Computed values

According to r2SCAN ΔSCF, W incorporated on the Ga sublattice (W$_\text{Ga}$) in GaP (charge -1, atom: P with 1 W at 2.33 Å and 3 Ga at 2.36 Å, 2.3 Å from the defect) (remark: such values missed their lab check, which had only other elements; one k-point can split like atoms by about 0.3 eV) has a core-level P 2p binding-energy shift (relative to the perfect crystal) of -0.51 eV, an initial-state part of the P 2p shift (relative to the perfect crystal) of -0.53 eV and a final-state (screening) part of the P 2p shift (relative to the perfect crystal) of 0.02 eV.